Simulation summary

r2SCAN+rVV10 run on pristine W(110), reaction MoOF4 → MoF4* + O* at a full inhibitor layer of acetic acid (bound by AcOH → C2H3O2* + ½ H2; 7.4 per nm²), in-plane cell area 1.48 nm² (remark: not checked against measurements; the inhibitors move aside, over an unknown barrier) finished: ΔE, separated reactants → adsorbed products = -1.33 eV
HSE06 on r2SCAN geometries run on amorphous In-Ga-Zn oxide (In:Ga:Zn = 1:2:1), In atom (bonded to 5 O; to 4 O without the defect; 3.92 Å from the defect) at an O vacancy holding one H (charge -1; as H on metal; the missing O was bonded to 2 In and 1 Ga; nearest metals Ga at 1.6 Å, In at 1.9 Å, In at 2.3 Å, In at 3.2 Å and Zn at 3.3 Å) (remark: such values missed their lab check, which had only other elements; a learned potential made the glass; metals trap two of the electrons, and in HSE06 such forms are almost never as stable as charge +1) finished: ¹¹⁵In quadrupole coupling C_Q (eQV_zz/h) = -441 MHz
LDA run on tetragonal HfO₂ in P42/nmc with La at 6.25% of the cation sites, compensating O vacancies at 1.56% and non-compensating O vacancies at 3.12% of the O sites, fully relaxed Hf₃₀La₂O₆₁ supercell, one special quasi-random structure (remark: not checked against measurements; the tetragonal cell is distorted, and is tetragonal only on average) finished: pseudocubic short-axis length = 5.056 angstrom, second-longest pseudocubic lattice parameter = 5.059 angstrom, longest pseudocubic lattice parameter = 5.088 angstrom
optB88-vdW//rev-vdW-DF2 run on elementary step CH₄* → CH₃* + H* at the Al/Ir-terminated (110) surface of IrAl (remark: the same calculation in rev-vdW-DF2 missed its lab check) finished: activation energy from the adsorbed reactant = 0.77 eV, apparent activation barrier, referenced to the gas-phase reactant = 0.61 eV
LDA run on a stack of α-In2Se3-type Ga2Se3 (fourfold side down), α-In2Se3-type Ga2Se3 (fourfold side down) and α-In2Se3-type Ga2Se3 (fourfold side up) (bottom to top) in AbBcA BaAcB AcBbA stacking, sites lettered from the bottom, anions in capitals (remark: not checked against measurements; rough, as the gap is nearly or fully closed) finished: avg. ESP at layer 2 atoms minus avg. ESP at layer 1 atoms (bottom-up numbering) = -927.2 mV, avg. ESP at layer 3 atoms minus avg. ESP at layer 2 atoms (bottom-up numbering) = 35.9 mV
RPBE + harmonic transition-state theory on rescaled rev-vdW-DF2 geometries and vibrations run on N out-diffusion at Si-terminated NiSi₂(111), 2.0 N atoms/nm², from the most stable subsurface site within 2.58 Å of the surface to the most stable surface site (remark: not checked against measurements; a whole plane shifted sideways, so it may depend on the slab's size) finished: decimal logarithm of the rate constant k in reciprocal seconds at 200 °C = 5.2, decimal logarithm of the rate constant k in reciprocal seconds at 300 °C = 6.6, decimal logarithm of the rate constant k in reciprocal seconds at 400 °C = 7.6
B2GP-PLYP-D3(BJ)//ωB97X-D3(BJ) run on gas-phase ion-pair dissociation e⁻ + BH₂I → BH₂⁺ + I⁻ + e⁻ (remark: not checked against measurements) finished: Eth (thermochemical, 0 K) = 8.92 eV
ωB97X-D3(BJ) run on gaseous Ru(C2H4)(CO)2⁺, doublet, cation of: dicarbonyl(ethylene)ruthenium finished: shortest central atom–ligand distance d(Ru–C) = 1.844 angstrom, longest Ru(center)–C(ligand) distance = 2.283 angstrom, angle subtended at Ru by two C atoms = 89 degrees, smallest C-Ru-C2H4 angle = 94 degrees, largest C-Ru-C2H4 angle = 177 degrees
HSE06 on r2SCAN geometries run on amorphous InGaZnO₄ quenched at 3 K/ps, O atom (bonded to 2 In and 1 Ga; 3.03 Å from the defect) at an O vacancy (charge 0; the missing O was bonded to 1 In and 2 Ga; nearest metals Ga at 1.5 Å, Ga at 1.7 Å, In at 2.4 Å, In at 3.2 Å and Ga at 3.6 Å) (remark: such values missed their lab check; a learned potential made the glass) finished: ¹⁷O QCC (C_Q) = 4.87 MHz
r2SCAN+rVV10 run on zero-bias junction of w-AlN(0001) with N-terminated NbN(111) on both sides, d = 8 cation planes, B1-phase NbN strained to be commensurate with the film, one domain, abrupt junctions, P pointing toward higher plane numbers (remark: not checked against measurements; an electrode reconstructed) finished: cation–anion polar displacement along the film normal in cation plane 1 = 0.52 angstrom, cation–anion polar displacement along the film normal in cation plane 2 = 0.57 angstrom, cation–anion polar displacement along the film normal in cation plane 3 = 0.57 angstrom, cation–anion polar displacement along the film normal in cation plane 4 = 0.57 angstrom, cation–anion polar displacement along the film normal in cation plane 5 = 0.57 angstrom, cation–anion polar displacement along the film normal in cation plane 6 = 0.57 angstrom
r²SCAN run on monoclinic HfO₂ (P2₁/c), baddeleyite, a < b < c, β = 100°, (010) biaxial loading, εxx = εyy > 0, σzz = 0 with z normal to the plane (remark: on a k-mesh that may miss the band edges; past the first instability in r2SCAN) finished: computed Eg (ε_biaxial = 5%) = 4.74 eV, computed Eg (ε_biaxial = 6%) = 4.78 eV, computed Eg (ε_biaxial = 7%) = 4.77 eV, computed Eg (ε_biaxial = 8%) = 4.74 eV
r²SCAN run on hcp Ru(0001) / C11b MoSi2(110) junction, bottom-to-top order, commensurate at 3:1 surface unit cells, ≤1.9% strain, close-packed directions aligned (remark: an idealized interface) finished: interlayer spacing between the lower Ru and the upper MoSi₂ = 2.17 angstrom, shortest Ru-Si distance between the lower Ru and the upper MoSi₂ = 2.36 angstrom, shortest Ru-Mo distance between the lower Ru and the upper MoSi₂ = 2.69 angstrom
PBEsol with a finer k-mesh on r2SCAN+rVV10 geometries run on a shorted capacitor of polar (Pca21) Hf0.5Zr0.5O2 (001) between Mo(110) electrodes, 8 cation planes thick, ordered alloy, bcc Mo strained to fit the film, abrupt single-domain model, polarization counted from cubic fluorite, polarized from bottom to top, with one O vacancy between cation planes 6 and 7 from the bottom, on a site that is fourfold in the bulk, one per 79 Å², neutral cell (remark: not checked against measurements) finished: uncorrected energy cost of creating a vacancy, taking O₂ at 0 K as the reference state = 5.79 eV
transition-state theory on rev-vdW-DF2//r2SCAN+rVV10 run on bare tetragonal W2N(001), of the β-Mo2N type, (dimethylamino)trimethylsilane adsorbed, 1.46 nm² cell, gas at 10 Pa (remark: not checked against measurements; its electronic state is in doubt; the slab has a lower form) finished: log₁₀ of the equilibrium fractional surface coverage of the undissociated molecule at 250 °C, reactions excluded = -2.5
scalar-relativistic LDA run on isolated neutral Kr–Hf diatomic system, lowest-energy state found, zero impact parameter, as a function of c.m. collision energy (remark: not checked against measurements; lacks spin-orbit coupling, which matters here) finished: distance of closest approach at 1 eV = 2.299 angstrom, distance of closest approach at 3 eV = 2.059 angstrom, distance of closest approach at 10 eV = 1.765 angstrom, distance of closest approach at 30 eV = 1.482 angstrom, distance of closest approach at 100 eV = 1.180 angstrom
harmonic transition-state theory on r2SCAN+rVV10//rev-vdW-DF2 run on reaction Ru(acac)3* → Ru(CH3C(O)CHC(CH2)O)(acac)2* + H* on Ru(0001) precovered with 7.5 H per nm², 1.59 nm² cell, acac: acetylacetonate (remark: the same calculation in rev-vdW-DF2 missed its lab check on clean surfaces' barriers; any barrier to entering the layer is left out; may be too fast, as any rise to the separated fragments isn't counted) finished: log10(reaction probability per collision from the gas) at 300 °C, site blocking by the layer ignored = 0.0